{"compound": "monoclinic Bi2OF4", "space_group": "C2/c, no. 15", "method": "r2SCAN shifted to the HSE06 gap", "refractive index at long wavelengths": 1.95, "electronic permittivity": 3.81, "refractive index at 589 nm": 1.99, "birefringence at long wavelengths": 0.029, "birefringence at 589 nm": 0.032, "Abbe number": 36}
{"compound": "tetragonal BaHg2O2Cl2", "space_group": "P4/mbm, no. 127", "method": "r2SCAN shifted to the HSE06 gap", "refractive index at long wavelengths": 2.01, "electronic permittivity": 4.03, "refractive index at 589 nm": 2.07, "birefringence at long wavelengths": 0.086, "birefringence at 589 nm": 0.096, "Abbe number": 24}
{"compound": "RbLiSe", "space_group": "P4/nmm", "method": "r2SCAN+rVV10 shifted to the HSE06 gap", "refractive index at long wavelengths": 1.99, "electronic permittivity": 3.95, "refractive index at 589 nm": 2.07, "birefringence at long wavelengths": 0.006, "birefringence at 589 nm": 0.008, "Abbe number": 16}
{"compound": "tetragonal KTlH2Cl4", "space_group": "I422, no. 97", "method": "r2SCAN shifted to the HSE06 gap", "refractive index at long wavelengths": 1.78, "electronic permittivity": 3.17, "refractive index at 589 nm": 1.82, "birefringence at long wavelengths": 0.093, "birefringence at 589 nm": 0.098, "Abbe number": 30}